Within r2SCAN+U, LiMn2F7 (C2/c) is found to have a saturation magnetic polarisation Js of 0.82 T. Al1 C1 Sc2 Y1 (P4/mmm, No. 123) was studied in DFT (r2SCAN), where its incompressibility equals 97 GPa. Within DFT (r2SCAN), Ir1 Na6 O6 (R-3, No. 148) is found to have an incompressibility of 49 GPa. Within DFT (r2SCAN), Sr3Ca (Pm-3m) is found to have a magnetic moment of 0.19 μB per atom. Within DFT (r2SCAN), Ba5 Bi3 O11 (Amm2, No. 38) is found to have a number of 2p electrons per oxygen atom in filled states of 5.1 and a mean energy of the filled oxygen 2p states measured from the Fermi level of -3.42 eV. TaPd2Pt8 (C2/m) was studied in DFT (r2SCAN), where its ε2 at 3 eV excluding the intraband (Drude) term equals 16 and its ε2 at 5 eV excluding the intraband (Drude) term equals 6.3. Hf4GeC2 (Cmcm) was studied in DFT (r2SCAN), where its plasma frequency equals 3.49 eV, its r.m.s. Fermi speed equals 4.72 ×10⁵ m/s, its figure of merit ρ0λ equals 19.6 ×10⁻¹⁶ Ω m², its lowest plasma frequency ωp equals 2.80 eV, its maximum Drude plasma frequency equals 4.24 eV and its product of resistivity and electron mean free path along the most favourable axis equals 13.4 ×10⁻¹⁶ Ω m². Ca2 La1 N1 Sb1 (P4/mmm, No. 123) was studied in DFT (r2SCAN), where its minimum Ca–N interatomic distance equals 2.45 Å, its minimum La–N interatomic distance equals 2.51 Å and its minimum La–Sb interatomic distance equals 3.47 Å. ordered Mg0.5Zn0.5Ni (Fm-3m, No. 225) was studied in DFT (r2SCAN), where its Ni 3d PDOS at EF (states/eV/Ni atom) equals 0.36 and its Zn 3d PDOS at EF (states/eV/Zn atom) equals 0.008. Within DFT (r2SCAN), Co1 Ga2 Sc2 (C2/m, No. 12) is found to have a Vzz(Co) of -2.49 ×10²¹ V/m², a cobalt electric field gradient (EFG) asymmetry parameter of 0.17, an unsigned quadrupole coupling constant (QCC) of Co of 25.3 MHz and a frequency of the uppermost Co NQR line of 5.41 MHz. Within DFT (r2SCAN), Ni1 Pt1 Rh2 (P4/mmm, No. 123) is found to have a mean atomic volume of 13.5 A^3/atom. Cs4FeO3 (P-1) was studied in r2SCAN+U+rVV10, where its minimum Fe–O interatomic distance equals 1.87 Å and its minimum Cs–O interatomic distance equals 2.86 Å. Bi1 S1 Sc2 (R-3m, No. 166) was studied in DFT (r2SCAN), where its ε2 at 3 eV excluding the intraband (Drude) term equals 9.9 and its ε2 at 5 eV excluding the intraband (Drude) term equals 8.4. Within DFT (r2SCAN), Au5GeBi (P4/mmm) is found to have an energy width ΔE of the hyperbolic window of 0.00 eV and an average interband ε₂ between 800 and 2500 nm of 45. L21 SmAu2In was studied in DFT (r2SCAN), where its minimum Au–In interatomic distance equals 3.04 Å and its minimum Sm–Au interatomic distance equals 3.04 Å. CoSn2F11 (Ibam) was studied in r2SCAN+U shifted to the HSE06 gap, where its real part of the refractive index for E ∥ a at 589 nm equals 1.54, its refractive index n along [010] at λ = 589 nm equals 1.61 and its index of refraction for c-polarized light (589 nm) equals 1.59.